Calculated properties

Neutral antimony on the chromium site in CuAl2-type CrSb2 [I4/mcm, tetragonal] (24-atom cell, Cr-rich) was studied in DFT (r2SCAN) (remark: doubtful: it includes the strain energy of another functional's geometry), where its defect formation energy equals 2.36 eV.

A neutral O interstitial in HfTiZr2O8 [I-42m] (24-atom cell, from the pure elements) was studied in SevenNet-l3i5 (machine-learned potential), where its defect formation energy equals 1.97 eV.

Within DFT (PBE), a neutral H interstitial in WS2 [P63/mmc] (24-atom cell, S-rich) (remark: doubtful: it includes the strain energy of another functional's geometry) is found to have a defect formation energy of 1.83 eV.

Within DFT-LDA, a neutral tin vacancy defect in tetragonal SnO (32-atom cell, O-rich) is found to have a defect formation energy of -0.81 eV.

Within PBE+D3(BJ), a neutral sulfur vacancy defect (next to 3 Nb) in TaNbS4 [P63/mmc, hexagonal] (36-atom cell, from the pure elements) is found to have a defect formation energy of 2.45 eV.

Within PBE+D3(BJ), neutral beryllium on the silicon site in chalcopyrite BeSiN2 [I-42d, tetragonal] (32-atom cell, from the pure elements) (remark: doubtful: it includes the strain energy of another functional's geometry) is found to have a defect formation energy of 4.96 eV.

Neutral selenium on the tungsten site (next to 6 Se) in W2SSe3 [P3m1, trigonal] (24-atom cell, from the pure elements) was studied in MACE-MPA-0 (machine-learned potential) (remark: doubtful: it includes the strain energy of another functional's geometry), where its defect formation energy equals 4.43 eV.

Within DFT (PBE), a neutral Mo-on-Se antisite (site 2 of 7) in W2Mo2Se7Te [Pm] (24-atom cell, from the pure elements) (remark: doubtful: it includes the strain energy of another functional's geometry) is found to have a defect formation energy of 4.56 eV.

A neutral scandium vacancy defect (site 2 of 3) in Sc5Al2N7 [C2/m, monoclinic] (42-atom cell, from the pure elements) was studied in vdW-DF-cx (remark: doubtful: it includes the strain energy of another functional's geometry), where its defect formation energy equals 9.41 eV.

Within SevenNet-l3i5 (machine-learned potential), a neutral aluminum vacancy defect in Ga2AlAs3 [P3m1, trigonal] (54-atom cell, from the pure elements) is found to have a defect formation energy of 2.35 eV.

Neutral gallium on the zinc site in InGaZnO4 [R3m, rhombohedral] (28-atom cell, from the pure elements) was studied in vdW-DF-cx (remark: doubtful: it includes the strain energy of another functional's geometry), where its defect formation energy equals 0.19 eV.

Within r2SCAN+rVV10, neutral carbon in an interstitial position in NiSi [Pmmn, orthorhombic] (32-atom cell, Ni-rich) (remark: doubtful: it includes the strain energy of another functional's geometry) is found to have a defect formation energy of 3.68 eV.

The neutral carbon self-interstitial in CSi3 [P-4m2, tetragonal] (32-atom cell, Si-rich) was studied in DFT (PBEsol), where its defect formation energy equals 0.23 eV.

Within PET-OMat-S (machine-learned potential), a neutral Si-on-Ge antisite (next to 3 Ge and 1 Si) in SiGe [P3m1] (32-atom cell, Ge-rich) is found to have a defect formation energy of -0.07 eV.

A neutral germanium vacancy defect (14-fold site) in TiNbGe4 [F222, orthorhombic] (36-atom cell, from the pure elements) was studied in SevenNet-l3i5 (machine-learned potential), where its defect formation energy equals 0.97 eV.

A neutral hafnium vacancy defect (site 2 of 2) in Hf2GeSiO8 [I-4, tetragonal] (24-atom cell, from the pure elements) was studied in PW91 (remark: doubtful: it includes the strain energy of another functional's geometry), where its defect formation energy equals 16.48 eV.

A neutral O vacancy (site 2 of 2) in LaAlO3 [Imma] (40-atom cell, from the pure elements) was studied in MACE-MPA-0 (machine-learned potential), where its defect formation energy equals 6.19 eV.

A neutral tantalum vacancy defect in TaMoS4 [P-6m2, hexagonal] (24-atom cell, from the pure elements) was studied in DFT (PBEsol) (remark: doubtful: it includes the strain energy of another functional's geometry), where its defect formation energy equals 5.51 eV.

A neutral tin vacancy defect in Sn2GeSiO8 [Cmmm, orthorhombic] (24-atom cell, from the pure elements) was studied in PBE+D3 (remark: doubtful: it includes the strain energy of another functional's geometry), where its defect formation energy equals 8.86 eV.

Within MACE-MPA-0+D3(BJ) (machine-learned potential), a neutral zinc vacancy defect (site 5 of 6) in Zn6SSe3Te2 [P3m1, trigonal] (36-atom cell, from the pure elements) is found to have a defect formation energy of 2.59 eV.

A neutral N vacancy (next to 6 Sc) in ScInN2 [P-3m1] (36-atom cell, from the pure elements) was studied in DFT-LDA (remark: doubtful: it includes the strain energy of another functional's geometry), where its defect formation energy equals 4.10 eV.

Neutral phosphorus on the indium site in CuPt-ordered InAlP2 (28-atom cell, from the pure elements) was studied in MACE-MPA-0 (machine-learned potential), where its defect formation energy equals 1.64 eV.

Within DFT (r2SCAN), a neutral Ti vacancy in Ruddlesden–Popper Sr3Ti2O7 [I4/mmm] (24-atom cell, from the pure elements) (remark: doubtful: it includes the strain energy of another functional's geometry) is found to have a defect formation energy of 15.93 eV.

Neutral hafnium on the germanium site (site 2 of 2) in HfZrGe2O8 [I-4, tetragonal] (24-atom cell, from the pure elements) was studied in BLYP (remark: doubtful: it includes the strain energy of another functional's geometry), where its defect formation energy equals -5.59 eV.